- rock salt strontium oxide, neutral V_Sr center, cell size N_atoms = 32: r2SCAN total magnetization of the cell 1.999 μ_B, maximum atom-resolved spin moment 0.256 μ_B
- gallium selenide, Hg_Ga center in a sheet, with 5.56% mercury and -1% equibiaxial strain in the sheet plane: PBEsol total magnetization of the cell 0.941 μ_B, maximum atom-resolved spin moment 0.063 μ_B
- monoclinic tungsten trioxide (P21/c, monoclinic), substitutional vanadium on the W site (site 1 of 2), 1 out of 8: r2SCAN (remark: doubtful: the moment doesn't fit the electron count, so bands are partly filled on this k-mesh) total magnetization of the cell 0.554 μ_B, maximum atom-resolved spin moment 0.103 μ_B
- monoclinic Mg4SSeTe2 (Pm, monoclinic), Br_Se center, 1 out of 4: PBE0 (remark: doubtful) total magnetization of the cell 0.000 μ_B, maximum atom-resolved spin moment 0.000 μ_B
- trigonal AlAsInSb (P3m1, trigonal), neutral V_In center (next to 4 Sb), cell size N_atoms = 36: PBEsol (remark: doubtful) total magnetization of the cell 0.110 μ_B, maximum atom-resolved spin moment 0.010 μ_B
- BaSiN2 (P21/c), C substituting for N (4-fold site), 1 in 16: RPBE total magnetization of the cell 1 μ_B, maximum atom-resolved spin moment 0.484 μ_B
- orthorhombic ordered W0.25Mo0.75S2 (Pmm2, orthorhombic), Bi_Mo center (site 2 of 3), 1 out of 6: HSE06 (remark: doubtful) total magnetization of the cell 1 μ_B
- tetragonal GePt2SiTi2 (P-4m2, tetragonal), Au_Pt center, 1 out of 16: PBE (remark: doubtful: the moment doesn't fit the electron count, so bands are partly filled on this k-mesh) total magnetization of the cell 0.776 μ_B, maximum atom-resolved spin moment 0.099 μ_B